Simulation summary

formula, symmetry, system, method, remark, result
cubic CoSi2 (cobalt silicide), #225, "freestanding (100) thin film (t = 1.24 nm), 9 atomic layers, both faces Si-terminated, with 7.1 H atoms/nm² adsorbed in an ordered layer on the top face, 300 K, current along [011], by projection on atomic spheres", r²SCAN, -, "G_ads/G_total (ballistic, adsorbed H) 0.3 %"
cubic Ni, #225, "freestanding (100) thin film (t = 0.69 nm), 4 atomic layers, 300 K, current along [011], by projection on atomic spheres", PBEsol, -, "proportion of the total ballistic conductance G_bal in atomic plane 1, counting from the top 27.2 %; proportion of the total ballistic conductance G_bal in atomic plane 2, counting from the top 22.8 %"
orthorhombic IrSi (iridium silicide), #62, "freestanding (101) thin film (t = 1.66 nm), 24 atomic layers, both faces Ir-terminated and cut 0.21 Å above the next Si layer, 300 K, current along [010], by projection on atomic spheres", r²SCAN, "magnetic here, unlike the bulk, perhaps spuriously; functionals differ widely on its moments", "layer-resolved ballistic conductance fraction (layer 1 from the top, Ir plane) 10.3 %; layer-resolved ballistic conductance fraction (layer 2 from the top, Si plane) 0.8 %; layer-resolved ballistic conductance fraction (layer 3 from the top, Si plane) 0.7 %; layer-resolved ballistic conductance fraction (layer 4 from the top, Si plane) 0.5 %; layer-resolved ballistic conductance fraction (layer 5 from the top, Si plane) 0.6 %; layer-resolved ballistic conductance fraction (layer 6 from the top, Ir plane) 13.0 %"
tetragonal intermetallic Al3Zr, #139, "freestanding (101) thin film (t = 0.83 nm), D023 structure, 17 atomic layers, both faces Al-terminated and cut 0.49 Å above the next Al layer, 300 K, current along [010], by projection on atomic spheres", r²SCAN, -, "layer-resolved ballistic conductance fraction (layer 1 from the top, Al plane) 4.1 %; layer-resolved ballistic conductance fraction (layer 2 from the top, Al plane) 3.9 %; layer-resolved ballistic conductance fraction (layer 3 from the top, Al plane) 2.4 %; layer-resolved ballistic conductance fraction (layer 4 from the top, Zr plane) 19.5 %; layer-resolved ballistic conductance fraction (layer 5 from the top, Al plane) 2.2 %; layer-resolved ballistic conductance fraction (layer 6 from the top, Zr plane) 13.8 %"
tetragonal intermetallic Al3Hf, #139, "freestanding (101) thin film (t = 2.96 nm), D022 structure, 33 atomic layers, both faces Al-terminated and cut 0.90 Å above the next Al layer, 300 K, current along [010], by projection on atomic spheres", r²SCAN, partly reconstructed from the ideal cut, "layer-resolved ballistic conductance fraction (layer 13 from the top, Al plane) 1.1 %; layer-resolved ballistic conductance fraction (layer 14 from the top, Al plane) 1.0 %; layer-resolved ballistic conductance fraction (layer 15 from the top, Hf plane) 9.4 %; layer-resolved ballistic conductance fraction (layer 16 from the top, Al plane) 0.9 %; layer-resolved ballistic conductance fraction (layer 17 from the top, Al plane) 1.1 %"